Computed values

compound	symmetry	system	functional	remark	EA [eV]
rhombohedral FrKCl₂ (112̄0)	R3̄m	11.7 Å slab	HSE12s+SOC	-	1.3
CdI2	-	sheet	SCAN+rVV10	-	3.8
orthorhombic MgCd₂S₃ (1 0 0)	Cmc2₁	12.2 Å slab	WC	-	3.9
tetragonal Cd₄AsSe₂I (1 0 0)	I4̄2m	15.6 Å slab	optPBE-vdW	-	4.4
tetragonal MgCN₂ (magnesium cyanamide)	I4̄2d	(1 1 0) surface plane, 9.5 Å slab	DFT-HSE06	doubtful: the cells may differ in a second way, such as a distortion that only some of them made, so their differences needn't come from the stated change	1.9
LiO2	Pbca	(001) surface, 3.7 Å film	vdW-DF-cx	-	5.4
KNaNbOF5	P4/nmm	(100) surface, 11.9 Å film	DFT-PBEsol	-	3.7
SnGe2	Imma	(110) surface, 9.9 Å film, hydrogen-capped	DFT-PBEsol	-	3.6
trigonal Ga₂AlAs₃ (101̄0)	P31m	6.0 Å slab	GAM	-	4.2
GdCrO₄ (gadolinium chromate(V))	-	(110) surface slab, ≈10-Å-thick layer	DFT-HSE06	doubtful	6.0
Sc2MnNiO6	P21/c	(010) surface, 5.3 Å film	DFT-HSE06	not the ground state	4.0
K3LaBr6	R-3	(11-20) surface, 4.1 Å film	DFT-HSE06	-	3.0
TiS2I2	P-1	sheet, 2 layers	r2SCAN+D3(BJ)	-	5.1
orthorhombic Ca₂Pb (dicalcium plumbide)	Pnma	(1 0 0) surface plane, 7.4 Å slab	DFT-PBEsol	-	2.7
tetragonal CaC₄O₄ (calcium squarate)	I4₁/amd	(1 1 0) surface plane, 7.3 Å slab	TASK	-	2.9
InAlAs2	P3m1	(11-20) surface, 4.1 Å film	HLE16	-	4.1
monoclinic Cs₂Al₂P₂S (0 1 0)	C2/m	9.9 Å slab	DFT (LDA)	-	2.3
orthorhombic SrAg₂GeS₄ (0 0 1)	I222	7.6 Å slab	DFT-HSE06	-	3.4
SrGe2I6	-	neutral Ge-on-I antisite (next to 1 Ge and 2 Sr) in a sheet, 27-atom cell	DFT-PBEsol	-	4.7
monoclinic BaS₂ (barium disulfide)	C2/c	(0 1 0) surface plane, 9.4 Å slab	rev-vdW-DF2	-	2.9
trigonal LaPtI	P3̄m1	ultrathin sheet, 1 monolayer	rVV10	-	4.1
tetragonal FrLiPo (1 0 0)	P4/nmm	10.3 Å slab	DFT-PBEsol	-	2.4
beta-cobalt pyrophosphate (1 1 0)	-	10.0 Å slab	HSE12	-	2.7
tetragonal Sn₄GeTe₅ (1 0 0)	I4	19.7 Å slab	DFT-PBEsol	-	3.9